DFT results

Calculations on TlLiS (No. 156) ([0001]–[1-100] shear strain: +1.12%) with MS1 yield an energy relative to the unstrained cell of -1.601 meV/atom and a shear stress of -0.099 GPa.